DFT results

Compound, Space group, Theory, Result
VBr₃F₆, #2, r²SCAN+rVV10, average net Bader charge per V atom 2.62 e; average net Bader charge per Br atom 0.28 e; average net Bader charge per F atom -0.58 e
SrPd₂In intermetallic, #166, DFT-r2SCAN, Sr 4d projected DOS at the Fermi level (states/eV per Sr atom) 0.37; Pd 4d projected DOS at the Fermi level (states/eV per Pd atom) 0.20; In 5s projected DOS at the Fermi level (states/eV per In atom) 0.058; In 5p projected DOS at the Fermi level (states/eV per In atom) 0.64